Calculated properties

Calculations on an orthorhombic Ti$_{3}$MoCo$_{2}$Si$_{3}$(010) slab (Amm2, No. 38) (10.7 Å thick) with r²SCAN yield a mean distance to the nearest neighbour of 2.402 Å, a distance between the film's outermost nuclei of 9.481 Å and a shortest distance between two atoms of 2.245 Å.
With r²SCAN, we obtain for a monoclinic Y$_{2}$CrMoCSi$_{2}$(010) slab (Cm, No. 8) (5.6 Å thick) (remark: doubtful) a mean distance to the nearest neighbour of 2.240 Å, a distance between the film's outermost nuclei of 4.032 Å and a shortest distance between two atoms of 1.845 Å.
Calculations on a tetragonal Pt$_{3}$Ga(101) slab (I4/mcm, No. 140) (4.5 Å thick) with r²SCAN yield a mean distance to the nearest neighbour of 2.528 Å and a distance between the film's outermost nuclei of 2.329 Å.
Calculations on the (110) surface of CoNiZnGe (F-43m) (8.1 Å film) with r²SCAN yield a mean distance to the nearest neighbour of 2.438 Å, a distance between the film's outermost nuclei of 6.474 Å and a shortest distance between two atoms of 2.393 Å.
With HSE06, we obtain for a tetragonal AuAsO$_{4}$(100) slab (I$\bar{4}$, No. 82) (12.1 Å thick) a mean distance to the nearest neighbour of 1.744 Å, a distance between the film's outermost nuclei of 10.90 Å and a shortest distance between two atoms of 1.687 Å.
With r²SCAN, we obtain for an orthorhombic SrNiIn$_{4}$(110) slab (Cmcm, No. 63) (12.9 Å thick) a mean distance to the nearest neighbour of 2.796 Å, a distance between the film's outermost nuclei of 11.90 Å and a shortest distance between two atoms of 2.530 Å.
Calculations on a hexagonal CmCl$_{3}$(0001) slab (P6$_{3}$/m, No. 176) (6.2 Å thick) with PBEsol yield a mean distance to the nearest neighbour of 2.704 Å, a distance between the film's outermost nuclei of 4.494 Å and a shortest distance between two atoms of 2.654 Å.
With PBEsol, we obtain for a (001)-cut slab of ZrO$_{2}$ (roughly 8 Å in thickness, outermost O sites occupied by Se) a mean distance to the nearest neighbour of 2.172 Å, a height between the outermost atoms of 8.554 Å and a distance from a replaced site to the nearest atom of the rest of the film of 2.554 Å.